Calculated properties

Calculations on substitutional H on an O site (H_O) in amorphous InGaZnO4 quenched at 270 K/ps (charge state -1, H bonded to Ga (1.70 Å) and Zn (1.76 Å), closest O 2.59 Å away from H) with DFT-r2SCAN (remark: a learned potential made the glass; this method's wavenumbers just missed their lab check) yield a highest harmonic vibrational frequency of H of 1423 cm⁻¹ and a Bader charge of the hydrogen atom of -0.46 e.